Within LDA, theta-TaN (space group P-6m2) is found to have a density of states within about 0.2 eV of the Fermi energy of 0.038 states/eV per atom. Within PBEsol, the (010) surface of BaScGa8 (space group C2/m) (9.2 Å film) is found to have a density of states within about 0.2 eV of the Fermi energy of 0.339 states/eV per atom.